| formula | system | method | result |
|---|---|---|---|
| bimolecular gas-phase exchange RhF6 + Al(C2H5)3 → Rh(C2H5)F5 + Al(C2H5)2F | - | ωB97X-D3(BJ) | new Al–F bond length in the second product 1.67 Å; Mayer bond order of the second product's new aluminum–fluorine bond 1.06; Hirshfeld charge on Al in the second product 0.63 e |
| intermediate complex in the ligand exchange Rh(CH3)F5 + Al(CH3)3 → Rh(CH3)2F4 + Al(CH3)2F in the gas phase | quartet, whose only reacting bonds are the old Al-C and the new Al-F, off the path | ωB97X-D3(BJ) | Al-F internuclear distance for the bond formed in going from reactants to products 1.67 Å; Al-F Mayer bond order (bond formed by the reaction) 1.04 |
| AlF2I + HI → AlFI2 + HF protolysis transition state in the gas phase | singlet path | ωB97X-D3(BJ) | interatomic distance R(Al-F) of the cleaving bond 1.77 Å; MBO of the breaking Al–F bond 0.75; interatomic distance R(H-I) of the cleaving bond 1.81 Å; MBO of the breaking H–I bond 0.61; forming Al–I bond length 2.66 Å; Mayer bond order of the forming Al-I bond 0.67 |